DFT results

Q: What does rev-vdW-DF2//r²SCAN+rVV10 give for the reaction HfCp(NMe2)3 → Hf(C5H5)(NMe2)2* + NMe2* (HfCp(NMe2)3 = (cyclopentadienyl)tris(dimethylamido)hafnium) at a full inhibitor layer of CF3COOH (bound by CF3COOH → C2O2F3* + ½ H2; 6.3 per nm²), less one molecule per cell, on clean ruthenium (0001) surface (1.57 nm² cell) (remark: not checked against measurements; an unconfirmed saddle; the adsorbed precursor is ionized, so this holds only at about one per cell; the inhibitors move aside, over an unknown barrier)?
A: The Ea from the adsorbed state is 2.15 eV.

Task: estimate the LAK + Landauer transport result for the interface between hcp Os(0001) and hcp Ru(0001) (listed from the bottom up, strained by up to 0.6%, close-packed rows parallel) (remark: the same calculation in r2SCAN missed its lab check; an idealized interface).
Answer: RA product 0.0856 fΩ m², average reflection probability R for electrons incident from the lower Os side 4.51 %, mean electron reflection probability for incidence from the upper Ru 18.6 % and Landauer G/A 1.350 ×10¹⁵ S/m²

Q: What does r²SCAN with semicore states give for an O atom (bonded to 2 Ga and 1 Zn at 1.81 to 1.97 Å) in amorphous InGaZnO4 (cooled at 270 K/ps) (defect-free, quenched sample 8) (remark: such values missed their lab check; a learned potential made the glass)?
A: The nuclear quadrupole coupling constant C_Q of ¹⁷O is 5.07 MHz.

Task: estimate the r²SCAN + T-matrix and Boltzmann transport result for Ge on P's site in zinc-blende BP (F-43m) (charge -1, no free-carrier scattering) (remark: this method missed its lab check on dopants that give free carriers).
Answer: phonon thermal conductivity at 300 K and a defect density of 1 × 10¹⁷ cm⁻³ 470 W m-1 K-1, lattice thermal conductivity at 300 K for a defect concentration of 1 × 10¹⁸ cm⁻³ 451 W m-1 K-1, lattice thermal conductivity at 300 K for a defect concentration of 1 × 10¹⁹ cm⁻³ 360 W m-1 K-1, kph (300 K, defect conc. 1e20 cm⁻³) 197 W m-1 K-1 and 300 K lattice thermal conductivity at a defect density of 1E21 cm-3 75.6 W m-1 K-1